1. LuAl3 in P63/mmc, (0001) surface, 4.6 Å film: r2SCAN work function φ 3.57 eV
2. HgIrO3 in Cmcm: MACE-MPA-0 (machine-learned potential) ΔHf -0.64 eV/atom